At the r²SCAN+rVV10 level, an unsupported w-ZnO(10-10) film (P6_3mc, 6 cation layers) (2×1 cell, with 1 × (O replaced by 2 F) on each face per 34 Å² cell) (remark: not checked against measurements) shows a layer-averaged cation Bader charge (cation layer 1 from the surface, mean of top and bottom) of 1.31 e, a layer-averaged cation Bader charge (cation layer 2 from the surface, mean of top and bottom) of 1.27 e and a layer-averaged cation Bader charge (cation layer 3 from the surface, mean of top and bottom) of 1.27 e.
According to RPBE//r²SCAN+rVV10, the reaction Zr* + 4 F* + 2 H2(g) → Zr vacancy + ZrH2F2(g) + 2 HF(g) at a top Zr atom (originally bonded to 6 F) on β-ZrF4 (100) surface (1.54 nm² cell) (remark: r2SCAN+rVV10 missed its lab check on which materials etch) has a total reaction energy per atom removed of 5.00 eV.
According to DD-PBE0, H interstitial in amorphous Ga-Zn-O (Ga:Zn = 1:1) (mean over sites) (remark: a learned potential made the glass; not checked against measurements; some of its traps are shallow in r2SCAN, and may ionise in a larger cell) has a relative energy of OH beside two trapped electrons with respect to the hydride (q = -1) of -0.12 eV.
At the r²SCAN+rVV10 level, the reaction CH3* + H* → CH4(g) (recombinative desorption) at the two atoms of one dimer (In-CH3 and P-H) on mixed-dimer (2×4) reconstruction of otherwise bare InP(001) (2.77 nm² cell) (remark: this method missed its lab check on barriers) shows an activation energy Ea of 1.54 eV and an energy barrier of the reverse surface reaction, from adsorbed products of 1.78 eV.